## clean Ru(0001), reaction APTES → C9H22NO3Si* + H* (by C-H scission; APTES = (3-aminopropyl)triethoxysilane), surface cell area 1.01 nm²
r2SCAN+rVV10 results
remark: crowded by its periodic images
Bader partial charge on the reacting Ru atom in the transition-state structure: 0.03 e
Bader partial charge on the reacting C atom in the transition-state structure: -0.96 e
Bader partial charge on the reacting H atom in the transition-state structure: -0.03 e